| Formula | Symmetry | System | Theory | Remark | Surface energy γ [J m⁻²] | lab value |
|---|---|---|---|---|---|---|
| (11-20)-oriented Br6 Sn1 Zr1 surface | R-3, no. 148 | 13.6 Å slab | DFT (PBEsol) | doubtful: the cells may differ in a second way, such as a distortion that only some of them made, so their differences needn't come from the stated change | 0.1 | - |
| Pt5Ge2 | C2/c | (110) surface, 9.9 Å film | DFT (PBEsol) | - | 1.8 | - |
| (100)-oriented Cr1 Li2 Na1 O4 surface | I-42m, no. 121 | 5.0 Å slab | DFT (PBEsol) | - | 0.6 | - |
| gallium (Ga) | Cmcm, no. 63 | (010) surface, 4.0 Å slab | r2SCAN meta-GGA | - | 0.8 | Ga (Cmce): mean surface energy = 0.77 J/m² (293 K) |
| (110)-oriented Co1 Fe1 Pd4 surface | P4/mmm, no. 123 | 7.6 Å slab | PET-OMat-S (machine-learned potential) | - | 1.7 | - |
| (111)-oriented B1 Fe2 Rh6 surface | Fm-3m, no. 225 | 13.4 Å slab | PET-OMat-S (machine-learned potential) | - | 2.0 | - |
| (010)-oriented Mo3 Ta3 V2 surface | Immm, no. 71 | 4.5 Å slab | HSE06 hybrid DFT | doubtful: it includes the strain energy of another functional's geometry | 3.0 | - |
| stishovite (SiO2) | P42/mnm | (100) surface, 6.3 Å film | non-SCC DFTB (tight binding) | - | 0.9 | SiO2 (amorphous): mean surface energy = 0.26 J/m² (296 K, total surface energy, anhydrous, heat of solution) |
| (10-10)-oriented Lu1 Rh1 Sn1 surface | P-62m, no. 189 | 19.5 Å slab | HSE06 hybrid DFT | doubtful: it includes the strain energy of another functional's geometry | 1.5 | - |
| (101)-oriented Au1 Ge1 Zr4 surface | P4/mcc, no. 124 | 4.2 Å slab | DFT-LDA | doubtful: it includes the strain energy of another functional's geometry | 2.0 | - |
| hafnium disulfide (HfS2) | Fd-3m, no. 227 | (001) surface, 7.7 Å slab | PET-MAD-S 1.6 (machine-learned potential) | - | 0.6 | - |
| Ga2V2O7 | C2/m | (110) surface, 9.7 Å film | r2SCAN meta-GGA | - | 0.7 | - |
| (11-20)-oriented Hf2 P1 Se1 surface | R3m, no. 160 | 7.2 Å slab | HSE06 hybrid DFT | doubtful: it includes the strain energy of another functional's geometry | 1.3 | - |
| (100)-oriented Al1 S2 Sn1 surface | I4/mcm, no. 140 | 7.8 Å slab | r2SCAN+SOC | - | 0.1 | - |
| (10-10)-oriented Al1 B6 Hf2 surface | P6/mmm, no. 191 | 13.9 Å slab | r2SCAN meta-GGA | - | 3.4 | - |
| (11-20)-oriented Cu1 Te2 Zn1 surface | P3m1, no. 156 | 8.3 Å slab | SevenNet-0 (machine-learned potential) | - | 0.2 | - |
| zinc metatitanate (ZnTiO3) | P-1, no. 2 | (110) surface, 11.7 Å slab | r2SCAN meta-GGA | - | 1.1 | - |
| (001)-oriented Ca1 Cs4 F5 surface | I4/m, no. 87 | 4.5 Å slab | HSEsol | doubtful: it includes the strain energy of another functional's geometry | 0.2 | - |
| (100)-oriented Ir1 Zn8 surface | I4/mmm, no. 139 | 4.1 Å slab | PET-MAD-S 1.6 (machine-learned potential) | - | 1.0 | - |
| (11-20)-oriented N4 Ta3 V1 surface | P-6m2, no. 187 | 4.3 Å slab | r2SCAN meta-GGA | - | 3.4 | - |
| La2PtPd2 | Immm | (100) surface, 12.4 Å film | HSEsol | doubtful: it includes the strain energy of another functional's geometry | 1.3 | - |
| (11-20)-oriented Ca1 Ge1 Zn1 surface | P-6m2, no. 187 | 8.4 Å slab | DFT (PBEsol) | - | 1.1 | - |
| (100)-oriented As1 Ba2 Ga1 Sn1 surface | P2_1/m, no. 11 | 7.5 Å slab | DFT-LDA | doubtful: it includes the strain energy of another functional's geometry | 0.4 | - |
| (001)-oriented Al4 Ni1 Si2 Y2 surface | I4/mmm, no. 139 | 9.5 Å slab | vdW-DF2 | doubtful: it includes the strain energy of another functional's geometry | 1.1 | - |
| (11-20)-oriented Cl6 Nb1 Rb1 surface | R-3, no. 148 | 4.7 Å slab | MS0 | doubtful: it includes the strain energy of another functional's geometry | 0.0 | - |
| (100)-oriented Se1 Sr3 Te2 surface | Immm, no. 71 | 9.1 Å slab | r2SCAN meta-GGA | - | 0.7 | - |
| CoCuAl | P21/m | (100) surface, 3.8 Å film | DFT-LDA | doubtful: it includes the strain energy of another functional's geometry | 2.3 | - |
| (10-10)-oriented Ag1 Al5 surface | P-3m1, no. 164 | 5.0 Å slab | HSE06 hybrid DFT | doubtful: it includes the strain energy of another functional's geometry | 0.9 | - |
| (100)-oriented Ge4 Mo1 Nb1 surface | C2/m, no. 12 | 12.5 Å slab | SCAN+rVV10 | doubtful: it includes the strain energy of another functional's geometry | 1.7 | - |
| (10-11)-oriented Ag3 Ga3 Mg1 surface | R-3m, no. 166 | 12.6 Å slab | HSEsol | doubtful: it includes the strain energy of another functional's geometry | 0.6 | - |
| (100)-oriented Mo1 N7 Ti4 Zr2 surface | C2/m, no. 12 | 9.6 Å slab | MS0 | doubtful: it includes the strain energy of another functional's geometry | 2.1 | - |
| (100)-oriented P1 Ru1 Sr1 surface | P4/nmm, no. 129 | 4.0 Å slab | SevenNet-0 (machine-learned potential) | - | 0.9 | - |